Simulation summary

formula  system  method  remark  result
low-cristobalite SiO2(101) carrying 4.9 single (Q³) SiOH groups per 100 Å²  reaction O-Ta(NMe2)4* → O-Ta(NMe2)2(NMeCH2)* + HNMe2 (hydrogen transfer between ligands; following O-H* + Ta(NMe2)5 → O-Ta(NMe2)4* + HNMe2; the grafted Ta is bonded to one O of the surface), simulation cell of area 1.63 nm²  HSE06-D3(BJ)//r2SCAN+rVV10  not checked against measurements; a lower path may exist  activation barrier 1.54 eV; reverse barrier (from the adsorbed products) 0.81 eV
OH/Si(111) at 1 ML coverage (one OH on every topmost Si)  etch step (*Si)3Si(OH) + HCl(g) → (*Si)3SiCl + H2O(g) (HCl replacing OH), in-plane cell area of 1.15 nm²  RPBE//r2SCAN+rVV10  r2SCAN+rVV10 missed its lab check on barriers; a higher saddle may lie on the way; the saddle covers only a later part of the step  activation barrier (from the adsorbed state) 0.84 eV
Ge(110) with a monolayer of H (one on each outermost Ge atom)  etch step (*Ge)(*GeH)GeF2 + HF(g) → (*GeH)GeF3 + *GeH (HF breaking the Ge-Ge back bond; once the site has reacted with 1 HF), in-plane cell area of 1.36 nm²  rev-vdW-DF2//r2SCAN+rVV10  r2SCAN+rVV10 missed its lab check on barriers; a higher saddle may lie on the way  activation barrier (from the adsorbed state) 1.42 eV; transition-state energy (relative to the separated reactants) 1.05 eV; reverse barrier 1.53 eV
pristine β-Si3N4(0001)  etch step *Si + *NH2 + HBr(g) → *Si-Br + NH3(g) (HBr turning NH2 into NH3; once the site has reacted with 2 HBr), in-plane cell area of 1.50 nm²  rev-vdW-DF2//r2SCAN+rVV10  not checked against measurements; the surface is metastable, as it has a lower form  activation barrier (from the adsorbed state) 0.66 eV; transition-state energy (relative to the separated reactants) -0.17 eV; reverse barrier (from the adsorbed products) 1.89 eV
fluorinated monoclinic ZrO2(-111), with 18.0 F per nm²  ligand transfer F* + BBr3 → Br* + BFBr2, which hands Br to a top Zr atom (originally bonded to 5 F and 3 O), 1.33 nm² cell  rev-vdW-DF2//r2SCAN+rVV10  r2SCAN+rVV10 missed its lab check on barriers; a higher saddle may lie on the way; the starting site has a lower form; the surface is metastable, as it has a lower form  activation barrier (from the adsorbed state) 0.51 eV; transition-state energy (relative to the separated reactants) 0.15 eV; reverse barrier (from an intermediate) 0.16 eV